Compound  Case  Functional  Bond length Cl-Zr [Å]  Bond length Cl-Ga (to the surface) [Å]  Height above the adsorbate-free surface's top heavy atom [Å]
bare GaAs(110) surface  Cl atom (bonded to Zr, and to Ga of the surface; one of 2 alike) of intact adsorbed ZrCl4, adsorbed at a surface density of 0.74 × 10¹⁴ per cm²  r2SCAN+rVV10  2.56  2.45  1.7